DFT results

3C-SiC, vanadium substituting for Si, 3C polytype, charge 0, spin 1/2, about D2d symmetry, nucleus: C with 4 Si at 1.88 to 1.89 Å, 4.76 Å from the atom with the most spin, mean of 8 alike; HSE06 hybrid DFT; isotropic ¹³C hyperfine coupling a: 1.02 MHz; axial ¹³C hyperfine coupling b (A∥ = a + 2b): 0.15 MHz; net spin on the atom (in its Voronoi cell): 0.000 electrons
C (space group Fd-3m), substitutional W dopant, charge +1, spin 1/2, about D2d symmetry, nucleus: C with 4 C at 1.52 to 1.55 Å, 3.94 Å from the atom with the most spin, mean of 8 alike; PBEsol on HSE06 geometries; isotropic ¹³C hyperfine coupling a: 2.39 MHz; axial ¹³C hyperfine coupling b (A∥ = a + 2b): 0.60 MHz; net spin on the atom (in its Voronoi cell): 0.003 electrons